Simulation summary

| Compound | Space group | Theory | Remark | Result |
|---|---|---|---|---|
| Mg2Ge3O8 | P4332 | r²SCAN | - | hole mass in the heaviest direction 22.42 mₑ; holes' distance to the next band at their edge 0.04 eV; holes' least distance to the next band, among the states near their edge 0.00 eV; distance from the holes' edge to the other spin's 0.00 eV |
| rhombohedral BaPb$_3$Te$_4$ | #166 | r2SCAN+rVV10 | - | hole mass in the heaviest direction 1.60 mₑ; holes' distance to the next band at their edge 0.52 eV; holes' least distance to the next band, among the states near their edge 0.17 eV; distance from the holes' edge to the other spin's 0.00 eV |
| Cs7O2I3 | Cmmm | r2SCAN+rVV10 | or more | hole mass in the heaviest direction 50 mₑ |
| tetragonal As$_2$Be | #98 | r²SCAN | - | hole mass in the heaviest direction 0.26 mₑ; holes' distance to the next band at their edge 1.18 eV; holes' least distance to the next band, among the states near their edge 0.89 eV; distance from the holes' edge to the other spin's 0.00 eV |